First-principles data

| Formula | Method | Remark | E$_{form}$ of the neutral defect relative to elemental solid Br and solid Te [eV] |
|---|---|---|---|
| Br_Te defect in a free-standing 2H-MoTe$_{2}$ monolayer | hybrid DFT (HSE06) | not checked against measurements | 0.69 |